DFT results

| Compound | Symmetry | System | Functional | Remark | Result | experimental value |
|---|---|---|---|---|---|---|
| langasite-type Sr<sub>3</sub>Ga<sub>3</sub>Si<sub>2</sub>TaO<sub>14</sub> | - | neutral Ta<sub>Ga</sub> center, calculated in a cell of 46 atoms | DFT-r2SCAN | doubtful: the moment doesn't fit the electron count, so bands are partly filled on this k-mesh | net spin moment of the cell 1 μB; largest spin moment on one atom 0.320 μB | - |
| NiCoSi<sub>4</sub>(100) | P4/nmm, no. 129 | 5.6 Å thick film | DFT-PBEsol | - | surface energy 1.82 J/m2 | - |
| ordered Ge<sub>1.5</sub>Si<sub>1.5</sub>N<sub>4</sub> | P-6, no. 174 | Ga<sub>Ge</sub> center, 1-in-6 replacement | MACE-MPA-0 (machine-learned potential) | - | substitution energy 0.37 eV | - |
| Al<sub>2</sub>CuAg(11-20) | P-6m2, no. 187 | 7.1 Å thick film | DFT-PBE | - | work function 4.29 eV | - |
| ordered Sn<sub>0.5</sub>Ge<sub>0.5</sub>O<sub>2</sub>(010) | Cmmm, no. 65 | 10.0 Å thick film | MACE-MPA-0+D3(BJ) (machine-learned potential) | - | surface energy 1.44 J/m2 | - |
| VTiGeSi<sub>3</sub>(100) | C2, no. 5 | 4.1 Å thick film | PET-MAD-S 1.6 (machine-learned potential) | - | surface energy 1.58 J/m2 | - |
| CsCl-type CoSi(110) | Pm-3m, no. 221 | 9.7 Å thick film | DFT (LDA) | - | density of states within about 0.2 eV of the Fermi level 0.769 states/eV per atom; spin polarisation near the Fermi level -2.89 %; largest spin moment on one atom 0.346 μB | - |
| Ta<sub>2</sub>O<sub>5</sub>(010) | Pmmn, no. 59 | 19.7 Å thick film | HSE06@PBE | - | electron affinity 3.94 eV | Ta2O5 (phase not stated): electron affinity = 3.3 eV |
| ordered Hg<sub>0.8</sub>Zn<sub>0.2</sub>Se<sub>0.2</sub>Te<sub>0.8</sub> | R3m, no. 160 | - | PET-OMat-S (machine-learned potential) | - | bulk modulus 36 GPa | - |
| B2 AlNi(110) | Pm-3m, no. 221 | 8.2 Å thick film | DFT-PBE | - | surface energy 1.58 J/m2 | - |
| Ni2In3 | P-3m1 | Pb substituting for In (11-fold site), 1 in 18 | PET-OMAD-S (machine-learned potential) | - | substitution energy 0.73 eV | - |
| Ni<sub>6</sub>Pt(100) | C2/m, no. 12 | 10.0 Å thick film | DFT-PBE | - | density of states within about 0.2 eV of the Fermi level 1.632 states/eV per atom; spin polarisation near the Fermi level -76.28 %; largest spin moment on one atom 0.763 μB | - |
| Te<sub>5</sub>Se | C2, no. 5 | - | DFT (LDA) | - | theoretical band gap 0.19 eV | - |
| NiFe<sub>2</sub>Co<sub>3</sub> | Pmm2, no. 25 | - | DFT-PBEsol | - | net moment 1.74 μB/atom | - |
| ScTeCl | - | Si<sub>Sc</sub> center in a sheet, 25% Si-doped, at an in-plane biaxial strain of +1% | RPBE | doubtful | work function 4.72 eV | - |
| W<sub>4</sub>Ta<sub>2</sub>C<sub>3</sub>N<sub>3</sub> | Cm, no. 8 | - | DFT-r2SCAN | - | mean distance from N to its 6 nearest neighbours 2.211 Å; mean distance from C to its 6 nearest neighbours 2.208 Å | - |
| ordered W<sub>0.25</sub>Mo<sub>0.75</sub>Te<sub>2</sub> | Pmm2, no. 25 | neutral v<sub>Mo</sub> center (site 2 of 3), 24-site supercell, all Δμ = 0 relative to the elemental phases | DFT-r2SCAN | doubtful: it includes the strain energy of another functional's geometry | defect formation energy 3.30 eV | - |
| Cs<sub>3</sub>TeF | Pm-3m, no. 221 | - | DFT-PBEsol | - | volume 37.9 Å³/atom | - |
| alpha-Ti | P6<sub>3</sub>/mmc, no. 194 | - | DFT-PBEsol | - | density of states within about 0.4 eV of the Fermi level 1.207 states/eV per atom | - |
| ordered Sn<sub>0.5</sub>Ge<sub>0.25</sub>Si<sub>0.25</sub>O<sub>2</sub> | P2, no. 3 | - | DFT-PBEsol | - | lattice constant a 4.518 Å; lattice constant b 5.458 Å; lattice constant c 4.921 Å | - |
| trigonal Se | P3121 | neutral Se interstitial, 27-atom cell, from the pure elements | PBE+D3 | doubtful: it includes the strain energy of another functional's geometry | defect formation energy 1.48 eV | - |
| Al<sub>2</sub>ScP<sub>3</sub> | P-6m2, no. 187 | - | DFT-PBEsol | doubtful: it includes the strain energy of another functional's geometry | energy of formation -0.72 eV/atom | - |
| ordered ZnS<sub>0.5</sub>Te<sub>0.5</sub>(11-20) | P3m1, no. 156 | 8.1 Å thick film | PBE+D3 | - | ionization energy 5.46 eV | - |
| ordered PbGeSe<sub>1.5</sub>Te<sub>1.5</sub> | Cm, no. 8 | - | DFT (LDA) | - | energy of formation -0.14 eV/atom | - |